{"formula": "Nb2CoInS2", "sg": "#6", "case": "under biaxial strain of +3% in the (001) plane", "xc": "PBE", "maximum first-shell bond length around indium [angstrom]": 2.986}
{"formula": "Au2Ag3In3", "sg": "#25", "case": "-3% [100] uniaxial strain", "xc": "PBEsol", "maximum first-shell bond length around indium [angstrom]": 3.140, "mean lateral strain ε_lat [%]": 1.309}